Computed values

According to transition-state theory on r2SCAN+rVV10 (no better than guessing on published processes), the initial uptake of MoCl5 after the inhibitor acetic acid (100 Pa; a full layer wherever it stays) on Cu$_2$O(100) representing native copper oxide (bridging OH density 5.6 nm⁻²) versus a-SiO$_2$ (OH density 4.1 nm⁻²) (at 10 Pa precursor) (remark: this method missed its lab check on sticking probabilities; first steps on ideal surfaces, not a film's selectivity; one patch of a glass that a learned potential made; the limits are for a further step that takes 1 s or no time; the slab has a lower form; this approach missed its lab check on selectivity; uptake on oxidised Cu is rough) has a lower limit of log10 of the uptake rate on oxidised Cu over that on SiO$_2$ at 250 °C of 7.1 and an upper limit of log10 of the uptake rate on oxidised Cu over that on SiO$_2$ at 250 °C of 17.5.